non-crystalline SiO2 with 4.1 surface OH groups per square nanometer, reaction Ru(C6H6)(chd) → Ru(C6H6)* + chd (Ru(C6H6)(chd) = (benzene)(1,3-cyclohexadiene)ruthenium) at a full inhibitor layer of bis(dimethylamino)dimethylsilane (bound by SiMe2(NMe2)2 + H* → SiC4H12N* + C2H7N; 2.1 per nm²), less one molecule per cell,, 1.45 nm² cell by HSE06-D3(BJ)//r2SCAN+rVV10 (remark: not checked against measurements; from a constrained structure, not a true saddle; one patch of a glass that a learned potential made; the constraint may raise the top; the reference layer relaxed to a lower form; the slab has a lower form; the true top may be higher) => transition-state energy (relative to the separated reactants) 2.86 eV, activation barrier (from the adsorbed state) 3.77 eV, shift of the transition-state energy by the inhibitor (inhibited less uninhibited surface, each at its best site) 2.15 eV
amorphous Si3N4, surface groups: 4.3 NH2/nm² + 4.3 NH/nm², reaction [CH3O3S]* + Mo(CO)6 → [CH3O3S]Mo(CO)5* + CO at a full inhibitor layer of methanesulfonic acid (bound by MeSO3H + NH2* → CH3SO3* + NH3; 3.4 per nm²), 1.16 nm² cell by ωB97M-V//r2SCAN+rVV10 (remark: not checked against measurements; its edge-sharing tetrahedra may be unusually reactive; one patch of a glass that a learned potential made; the slab has a lower form) => transition-state energy (relative to the separated reactants) 0.57 eV, activation barrier (from the adsorbed state) 1.30 eV, reaction energy (from the separated reactants to the adsorbed products) 0.31 eV, reaction energy (from the separated reactants to the separated products) 0.32 eV
clean (110) facet of W, reaction HfCl4 → HfCl3* + Cl* at a full inhibitor layer of isopropanol (bound by iPrOH → C3H7O* + ½ H2; 4.0 per nm²), 1.48 nm² cell by r2SCAN+rVV10 (remark: not checked against measurements; the inhibitors move aside, over an unknown barrier; the top may be a constrained point on the way into the layer) => transition-state energy (relative to the separated reactants) 0.33 eV, shift of the transition-state energy by the inhibitor (inhibited less uninhibited surface, each at its best site) 3.35 eV
clean (100) surface of TiN, reaction MoCl5 → MoCl4* + Cl* at a full inhibitor layer of butylphosphonic acid (bound by BuPO3H2 → PC4H10O3* + ½ H2; 5.6 per nm²), 1.78 nm² cell by optB88-vdW//r2SCAN+rVV10 (remark: not checked against measurements; a surface atom is drawn up, over an unknown barrier; from a constrained structure, not a true saddle) => transition-state energy (relative to the separated reactants) 4.86 eV, shift of the transition-state energy by the inhibitor (inhibited less uninhibited surface, each at its best site) 9.93 eV
bare Ru(0001), reaction RuO4 → RuO3* + O*, 1.01 nm² cell by rev-vdW-DF2//r2SCAN+rVV10 (remark: r2SCAN+rVV10 missed its lab check on barriers; a higher saddle may lie on the way; other bonds change too; the path was followed in a higher electronic state) => transition-state energy (relative to the separated reactants) -4.54 eV, largest barrier from a minimum on the path itself 0.00 eV
non-crystalline Al2O3 with 7.2 surface OH groups per square nanometer, reaction O-H* + MoO2Cl2 → O-MoO2Cl* + HCl at a full inhibitor layer of benzotriazole (bound by benzotriazole + OH* → C6H4N3* + H2O; 3.6 per nm²), less one molecule per cell,, 1.11 nm² cell by optB88-vdW//r2SCAN+rVV10 (remark: not checked against measurements; one patch of a glass that a learned potential made; the slab has a lower form) => transition-state energy (relative to the separated reactants) -0.42 eV, activation barrier (from the adsorbed state) 0.95 eV, reaction energy (from the separated reactants to the adsorbed products) -0.63 eV, reaction energy (from the separated reactants to the separated products) -0.34 eV